First-principles data

α-cristobalite SiO2(101) with 4.9 single silanols per nm², band of the O-H stretch of hydrogen-bonded OH bonded to Ge (one mode per cell) at the reacting site after the step Ge-O-H* + HfCl4 → Ge-O-HfCl3* + HCl (earlier: GeCl4 binds at O-H and loses Cl as HCl, then H2O replaces the grafted group's Cl with OH, releasing HCl (three times)), 1.6 nm² cell; PBEsol (remark: not checked against measurements; the product may have lower forms); IR intensity per cell from the dynamic dipole normal to the surface: 10 km/mol
β-phase Si$_3$N$_4$ (0001) surface with areal densities of 6.0 NH$_2$/nm² and 6.0 NH/nm², band of the rock of NH2 bonded to Si (mixed with the antisymmetric Si-N stretch of NH bonded to two Si; 4 modes per cell) at the reacting site before the step N-H* + HfCl4 → N-HfCl3* + HCl, 1.5 nm² surface cell; PBEsol (remark: not checked against measurements; less sure, as it couples to atoms that were held; rough, from few k-points); IR intensity per cell summed over both in-plane directions: 790 km/mol
a-InGaZnO$_4$ (6.9 OH/nm²), band of the Ga-O stretch of OH bonded to Ga and Mo (one mode per cell) at the reacting site before the step O-H* + O-MoO2Cl* → (O)2MoO2* + HCl (earlier: MoO2Cl2 binds at O-H and loses Cl as HCl), 1.2 nm² surface cell; PBEsol (remark: not checked against measurements; one small patch, and a learned potential made the glass); IR intensity per cell from the dynamic dipole normal to the surface: 17 km/mol
p(2×2) buckled-dimer reconstruction of clean Ge(100), band of the symmetric Si-C stretch of CH3 bonded to Si (one mode per cell) at the reacting site after the step SiMe3(NMe2) → SiMe3* + NMe2*, 1.3 nm² surface cell; rev-vdW-DF2 (remark: not checked against measurements; the product may have lower forms); IR intensity per cell from the dynamic dipole normal to the surface: 4.6 km/mol
Si(100)-(2×1):H with one H bonded to each Si of every dimer, band of the rock of CH3 bonded to C (mixed with the Hf-N stretch of N bonded to two C and Hf; rock of CH2 bonded to C and N; the lower in wavenumber of 2 such; one mode per cell) at the reacting site after the step Si-H* + Hf(NEt2)4 → Si-Hf(NEt2)3* + HNEt2, 1.2 nm² surface cell; rev-vdW-DF2 (remark: not checked against measurements; the product may have lower forms); IR intensity per cell from the dynamic dipole normal to the surface: 0.0 km/mol
4H-SiC(0001) surface with each topmost Si atom terminated by one OH group, band of the rock of CH3 bonded to Si (mixed with the antisymmetric Si-C stretch of CH3 bonded to Si; the 2nd highest in wavenumber of 3 such; 2 modes per cell) at the reacting site after the step O-H* + SiMe3(NMe2) → O-SiMe3* + HNMe2, 1.0 nm² surface cell; rev-vdW-DF2 (remark: not checked against measurements; an idealized termination; the product may have lower forms); IR intensity per cell from the dynamic dipole normal to the surface: 1.8 km/mol
bare (0001)-oriented Ru, band of the skeletal bend at C bonded to two C and N (mixed with the skeletal bend at CH bonded to two C and Ru; the 3rd highest in wavenumber of 3 such; one mode per cell) at the reacting site after the step aniline → NHPh* + H* (aniline dissociates at a bond to H), 1.0 nm² surface cell; PBEsol (remark: not checked against measurements; the product may have lower forms); IR intensity per cell from the dynamic dipole normal to the surface: 0.4 km/mol
AlN(10-10), with one NH2 on each top Al and one H on each top N, band of the free N-H stretch of hydrogen-bonded NH2 bonded to Al (one mode per cell) at the reacting site before the step N-H* + N-Hf(NH2)3* → (N)2Hf(NH2)2* + NH3 (earlier: HfCl4 binds at N-H and loses Cl as HCl, then NH3 replaces the grafted group's Cl with NH2, releasing HCl (three times)), 0.9 nm² cell; rev-vdW-DF2 (remark: not checked against measurements); IR intensity per cell from the dynamic dipole normal to the surface: 0.0 km/mol